Computed values

crystal & method & remark & result \\
\hline
SiO* → O* + Si* on Mo(321) & harmonic transition-state theory on rev-vdW-DF2 & this method missed its lab check on barriers; the barrier may be too low, as DFT didn't follow the whole path & log10(kf/s⁻¹) at 200 °C 8.7; log10(kf/s⁻¹) at 300 °C 9.5; log10(kf/s⁻¹) at 400 °C 10.0; log10 of the reverse reaction rate per site in s⁻¹ at unit coverages and 300 °C 5.5; common logarithm of the reaction probability per molecule striking the surface from the gas at 300 °C 0.0 \\
the reaction Al(CH3CH(CH2)CH3)2I* → Al(CH3CH(CH2)CH3)2* + I* on Al-terminated Al3Ta(110) & harmonic transition-state theory on optB88-vdW//rev-vdW-DF2 & the same calculation in rev-vdW-DF2 missed its lab check on barriers; a lower path, on which other bonds change too, may exist & log10(kf/s⁻¹) at 200 °C 7.4; log10(kf/s⁻¹) at 300 °C 8.4; log10(kf/s⁻¹) at 400 °C 9.1; log10 of the reverse reaction rate per site in s⁻¹ at unit coverages and 300 °C 7.7; common logarithm of the reaction probability per molecule striking the surface from the gas at 300 °C 0.0 \\
dissociation of adsorbed HN(CH₃)₂ into adsorbed N(CH₃)₂ and H on W(110) & harmonic transition-state theory on r2SCAN+rVV10//rev-vdW-DF2 & the same calculation in rev-vdW-DF2 missed its lab check on barriers & log10(kf/s⁻¹) at 200 °C 6.6; log10(kf/s⁻¹) at 300 °C 7.8; log10(kf/s⁻¹) at 400 °C 8.7; log10 of the reverse reaction rate per site in s⁻¹ at unit coverages and 300 °C -1.0; common logarithm of the reaction probability per molecule striking the surface from the gas at 300 °C 0.0 \\
dissociation of adsorbed BHCl into adsorbed BH and Cl on Rh(211) & harmonic transition-state theory on r2SCAN+rVV10//rev-vdW-DF2 & the same calculation in rev-vdW-DF2 missed its lab check on barriers; the slab's lower magnetic state isn't used & log10(kf/s⁻¹) at 200 °C 10.0; log10(kf/s⁻¹) at 300 °C 10.4; log10(kf/s⁻¹) at 400 °C 10.7; log10 of the reverse reaction rate per site in s⁻¹ at unit coverages and 300 °C 2.3 \\
the reaction NHN* → N2* + H* on Ru(10-11) & harmonic transition-state theory on rev-vdW-DF2 & this method missed its lab check on barriers & log10(kf/s⁻¹) at 200 °C 6.0; log10(kf/s⁻¹) at 300 °C 7.3; log10(kf/s⁻¹) at 400 °C 8.2; log10 of the reverse reaction rate per site in s⁻¹ at unit coverages and 300 °C 3.2 \\
the reaction MoH2Cp2* → MoH2(cyclo[CCHCHCHCH])(Cp)* + H* on Si-terminated hexagonal MoSi2(10-11) & harmonic transition-state theory on rev-vdW-DF2 & this method missed its lab check on barriers & log10(kf/s⁻¹) at 200 °C 4.4; log10(kf/s⁻¹) at 300 °C 5.7; log10(kf/s⁻¹) at 400 °C 6.6; log10 of the reverse reaction rate per site in s⁻¹ at unit coverages and 300 °C -7.7; common logarithm of the reaction probability per molecule striking the surface from the gas at 300 °C -1.0 \\
the reaction Ti(CH3CH(CH3)O)(CH3C(CH3)O)* → Ti(CH3CH(CH3)O)* + CH3C(CH3)O* on Al-terminated γ-TiAl(110) & harmonic transition-state theory on optB88-vdW//rev-vdW-DF2 & the same calculation in rev-vdW-DF2 missed its lab check on barriers & log10(kf/s⁻¹) at 200 °C -3.3; log10(kf/s⁻¹) at 300 °C -0.5; log10(kf/s⁻¹) at 400 °C 1.4; log10 of the reverse reaction rate per site in s⁻¹ at unit coverages and 300 °C 4.4 \\
cleavage of adsorbed CH₃O into adsorbed HCHO and one H adatom on the Si-terminated (021) face of TiSi₂ in the C49 structure (lattice constants ordered a < c < b) & harmonic transition-state theory on RPBE//rev-vdW-DF2 & - & log10(kf/s⁻¹) at 200 °C -6.5; log10(kf/s⁻¹) at 300 °C -3.3; log10(kf/s⁻¹) at 400 °C -1.1 \\
the reaction N2* → 2 N* on Co/Si-terminated CoSi2(110) & harmonic transition-state theory on rev-vdW-DF2 & this method missed its lab check on barriers; a much lower path may exist & log10(kf/s⁻¹) at 200 °C -7.3; log10(kf/s⁻¹) at 300 °C -4.0; log10(kf/s⁻¹) at 400 °C -1.7; log10 of the reverse reaction rate per site in s⁻¹ at unit coverages and 300 °C -3.7; common logarithm of the reaction probability per molecule striking the surface from the gas at 300 °C -14.1 \\
reaction Mo((CH3)3CNH)(NH3)* → Mo((CH3)3CN)(NH3)* + H* on Mo/N-terminated β-Mo2N(001) & harmonic transition-state theory on RPBE//rev-vdW-DF2 & the program warned about an electronic state; the barrier may be too low, as DFT didn't follow the whole path & log10(kf/s⁻¹) at 200 °C 2.8; log10(kf/s⁻¹) at 300 °C 4.7; log10(kf/s⁻¹) at 400 °C 6.0; log10 of the reverse reaction rate per site in s⁻¹ at unit coverages and 300 °C 2.6 \\
elementary step CHCHCHCHCHO* + O* → CHCHCHCHCO* + OH* on Co(0001) & harmonic transition-state theory on RPBE//rev-vdW-DF2 & - & common logarithm of the rate constant of the forward reaction in s⁻¹ per site, at 200 °C and unit coverages 2.0; common logarithm of the rate constant of the forward reaction in s⁻¹ per site, at 300 °C and unit coverages 4.0; common logarithm of the rate constant of the forward reaction in s⁻¹ per site, at 400 °C and unit coverages 5.4; log10 of the reverse reaction rate per site in s⁻¹ at unit coverages and 300 °C 4.7 \\
the reaction AlHI* → AlI* + H* on Al-terminated θ-CuAl2(001) & harmonic transition-state theory on r2SCAN+rVV10//rev-vdW-DF2 & the same calculation in rev-vdW-DF2 missed its lab check on barriers & log10(kf/s⁻¹) at 200 °C 6.5; log10(kf/s⁻¹) at 300 °C 7.7; log10(kf/s⁻¹) at 400 °C 8.5; log10 of the reverse reaction rate per site in s⁻¹ at unit coverages and 300 °C 10.1 \\
surface decomposition of SiH₂I* to SiHI* + H* on the Si termination of NiSi₂(111) & harmonic transition-state theory on optB88-vdW//rev-vdW-DF2 & the same calculation in rev-vdW-DF2 missed its lab check on barriers & log10(kf/s⁻¹) at 200 °C 4.5; log10(kf/s⁻¹) at 300 °C 5.8; log10(kf/s⁻¹) at 400 °C 6.7; log10 of the reverse reaction rate per site in s⁻¹ at unit coverages and 300 °C 7.4 \\
formation of cyclo[C(C)CHCHCHCH]* and H* from cyclo[C(CH)CHCHCHCH]* on the Ir(111) facet & harmonic transition-state theory on r2SCAN+rVV10//rev-vdW-DF2 & the same calculation in rev-vdW-DF2 missed its lab check on barriers & log10(kf/s⁻¹) at 200 °C 8.0; log10(kf/s⁻¹) at 300 °C 8.9; log10(kf/s⁻¹) at 400 °C 9.6; log10 of the reverse reaction rate per site in s⁻¹ at unit coverages and 300 °C 7.4 \\
CHCHCCHC* dissociation into CHCCHC* and CH* on Ni(111) & harmonic transition-state theory on RPBE//rev-vdW-DF2 & the barrier may be too low, as DFT didn't follow the whole path & log10(kf/s⁻¹) at 200 °C 0.2; log10(kf/s⁻¹) at 300 °C 2.5; log10(kf/s⁻¹) at 400 °C 4.1; log10 of the reverse reaction rate per site in s⁻¹ at unit coverages and 300 °C 3.5 \\
TiBr₃(ads) → TiBr₂(ads) + Br(ads) on TiSi(210) (Si termination, b < c < a setting) & harmonic transition-state theory on rev-vdW-DF2 & this method missed its lab check on barriers & log10(kf/s⁻¹) at 200 °C 7.5; log10(kf/s⁻¹) at 300 °C 8.4; log10(kf/s⁻¹) at 400 °C 9.0; log10 of the reverse reaction rate per site in s⁻¹ at unit coverages and 300 °C 12.0 \\